Simulation summary

Compound, Space group, Case, Method, Result
SnSiO4, Cmmm, "B substituting for Si, 1 in 4", vdW-DF-cx, net spin moment of the cell 1 μB; largest spin moment on one atom 0.330 μB
trigonal LaY, No. 156, -, GGA-PBEsol, density of states within about 0.4 eV of the Fermi level 1.580 states/eV per atom